When amorphous Ti0.56Ta0.44O2.22 is calculated with r2SCAN+rVV10 (remark: a learned potential made the glass; this method failed its lab check; its conductivities tend to be low), the Allen-Feldman thermal conductivity (100 K) is 0.403 W/(m K), the Allen-Feldman thermal conductivity (150 K) is 0.577 W/(m K), the Allen-Feldman thermal conductivity (200 K) is 0.706 W/(m K), the Allen-Feldman thermal conductivity (250 K) is 0.800 W/(m K), the Allen-Feldman thermal conductivity (400 K) is 0.959 W/(m K) and the Allen-Feldman thermal conductivity (500 K) is 1.01 W/(m K).